Simulation summary

Compound; Symmetry; System; Functional; Result
CuCrS2 (copper chromium disulfide); R3m; (11-20) facet, outermost layer CuCrS2, subsurface CuCrS2; r²SCAN; site-projected magnetic moment of the outermost Cr atoms 2.80 Bohr magnetons
ordered Ge0.4375Si0.5625; Pm; Al substitutional on Ge, on the 1a site, fractional coordinates 0.63, 0, 0.63; r2SCAN with HSE06 band edges; "acceptor level (0/1−) above E_v 0.02 eV; acceptor level (0/1−) below E_c 0.97 eV"